tetragonal Br₄Cl₈CsRb₃Te₂ (No. 115) was studied in HSE06, where its volume per atom equals 34.4 Å^3/atom.

ScMoO2 (R-3m) was studied in vdW-DF-cx, where its electronic density of states near the Fermi level (within about 0.2 eV) equals 0.482 states/eV per atom and its average band velocity magnitude at EF equals 4.754 10⁵ m/s.

Within HSE06, a (100) slab of orthorhombic BNZr₂ (No. 63) (8.3 Å slab) is found to have a calculated energy band gap of 0.00 eV.

Within HSE03, a substitutional Na atom (Na_Ir) in Ir (substitution level 1/27) is found to have an electronic density of states near the Fermi level (within about 0.4 eV) of 0.755 states/eV per atom.